SrMg<sub>6</sub>Zn<sub>6</sub> (No. 71) by DFT (r2SCAN) -> plasma energy 5.3 eV, root mean square Fermi speed 0.79 ×10⁶ m/s, coupling weighted logarithmic mean phonon energy 15 meV, coupling weighted root mean square phonon energy 18 meV, lambda times mean square phonon energy 110 meV², phonon energy below which half of lambda lies 13 meV
Mg<sub>3</sub>B<sub>7</sub>O<sub>13</sub>F boracite, temperature: 300 K by DFT (r2SCAN) -> median free path (heat carriers) 98 nm, median speed (heat carriers) 5.4 km/s, median lifetime (heat carriers) 16 ps
Ca10(PO4)6Te (P-3) by DFT (r2SCAN) -> mean on site force constant (Ca) 118 N/m, mean on site force constant (P) 1010 N/m, mean on site force constant (O) 323 N/m, mean on site force constant (Te) 109 N/m
SiO2 (R-3) by DFT (r2SCAN) -> electron Frohlich coupling 1.96, electron polaron binding 204 meV, electron polaron mass 0.89 m_e, hole Frohlich coupling 7.19, mean longitudinal polar phonon 102 meV